First-principles data

We ran DFT-PBEsol on Ca3WO6 (tricalcium tungstate) in R-3 (under an applied pressure of 4 GPa) and found that its lattice constant a is 9.248 Å, its lattice constant c is 10.80 Å, its density is 4.981 g/cm³, its mean distance to the nearest neighbour is 2.025 Å, its shortest distance from O to its first shell of neighbours is 1.923 Å and its longest distance from O to its first shell of neighbours is 1.931 Å.